Task: estimate the rev-vdW-DF2 result for incoming H atom adsorbed on Ir(211) with 3.7 O per nm² already on the surface (surface cell area 1.09 nm²).
Answer: shortest H–Ir bond length between adsorbate and surface 1.78 angstrom